First-principles data

Formula	Case	Theory	Remark	Core-level Mo 3d5/2 binding energy (from the Fermi level, calibrated to one measured line) [eV]	Core-level Mo 3d5/2 binding-energy shift (relative to the substrate's own line) [eV]	Initial-state part of the Mo 3d5/2 shift (relative to the substrate's own line) [eV]	Final-state (screening) part of the Mo 3d5/2 shift (relative to the substrate's own line) [eV]
p(2×1)-O/Mo(110) (0.5 ML, threefold hollow)	surface Mo atom (bonded to O and 10 Mo, and to C and Ru of the adsorbate; 1.2 Å below the adsorbate-free surface's top heavy atom; one of 2 alike) beside reacted tricarbonyl(1,3-cyclohexadiene)ruthenium (split into C8H8O2Ru (on Mo and O) and CO (on Mo)), 0.89 nm⁻² coverage	r²SCAN ΔSCF on r²SCAN+rVV10 geometries	its lab check passed, but had no case like this; other products may be lower	227.81	-0.08	-0.07	-0.01